Simulation summary

According to DFT (PBEsol), the PtPd₃(112̄0) surface in P6̄m2 (film thickness 5.5 Å) has a near-Fermi-level density of states (DOS, window half-width ≈ 0.2 eV) of 1.943 states/eV per atom.